Mg2V2O7 (C2/c) by HSE06, of the electrons alone, at long wavelengths -> birefringence 0.064, refractive index 1.772